Calculated properties

* 3C-SiC, V_Si–C_Si, 3C polytype, charge -1, spin 3/2, about Cs symmetry, nucleus: C with 3 Si at 1.83 Å, 3.38 Å from the atom with the most spin, mean of 2 alike: DFT-HSE06 isotropic ¹³C hyperfine coupling a 47.5 MHz, axial ¹³C hyperfine coupling b (A∥ = a + 2b) 16.5 MHz, net spin on the atom (in its Voronoi cell) 0.571 electrons, net s spin on the atom (in its PAW sphere) 0.029 electrons, net p spin on the atom (in its PAW sphere) 0.286 electrons
* diamond (C), point defect In_C, charge +1, spin 1, about C3v symmetry, nucleus: C with 3 C at 1.48 to 1.50 Å and 1 In at 1.93 Å, with the most spin, mean of 3 alike: PBEsol on HSE06 geometries isotropic ¹³C hyperfine coupling a 10.5 MHz, axial ¹³C hyperfine coupling b (A∥ = a + 2b) 16.0 MHz, net spin on the atom (in its Voronoi cell) 0.268 electrons